At the r2SCAN level, TmAgPb in #189 shows a calculated density of 11.23 g/cm^3, an energy above the convex hull of competing phases of 22 meV per atom and a DOS(E_F) of 0.12 per eV per atom.

According to rev-vdW-DF2, Ti2SCl2 in #164 (NSP calculation) has a calculated density of 3.55 g/cm^3 and a DOS(E_F) of 0.452 per eV per atom.

At the r2SCAN level, Zr2N2Se in #194 shows a calculated density of 6.27 g/cm^3, an energy above the convex hull of competing phases of -155 meV per atom and an E_coh of 6.58 eV per atom.

At the r2SCAN level, CuInCr4S8 in F-43m shows a calculated density of 4.18 g/cm^3, an energy above the convex hull of competing phases of -42 meV per atom and an E_coh of 4.11 eV per atom.

At the r2SCAN level, Cs3PbF5 in Pm shows a calculated density of 5.23 g/cm^3, an energy above the convex hull of competing phases of 31 meV per atom and an E_coh of 3.77 eV per atom.

At the r²SCAN+D4 level, C2H3NCl4 in #11 shows a calculated density of 1.71 g/cm^3.

At the r²SCAN+U level, Li3FeSiO5 in #5 shows a calculated density of 3.77 g/cm^3 and an energy above the convex hull of competing phases of 80 meV per atom.

At the r2SCAN level, LiInF4 in #149 shows a calculated density of 4.29 g/cm^3, an energy above the convex hull of competing phases of 60 meV per atom and an E_coh of 4.14 eV per atom.

According to r²SCAN+U, K2Cr3F9 in #8 has a calculated density of 3.37 g/cm^3.

At the r2SCAN level, Rb2Li2SnO4 in P21/c shows a calculated density of 4.10 g/cm^3, an energy above the convex hull of competing phases of 35 meV per atom and an E_coh of 3.95 eV per atom.

At the r2SCAN level, Li2ScAlO4 in #119 shows a calculated density of 3.45 g/cm^3, an energy above the convex hull of competing phases of 66 meV per atom and an E_coh of 5.81 eV per atom.

At the PBE level, CaRhTe in #194 shows a calculated density of 6.17 g/cm^3, an E_coh of 4.17 eV per atom and a DOS(E_F) of 0.83 per eV per atom.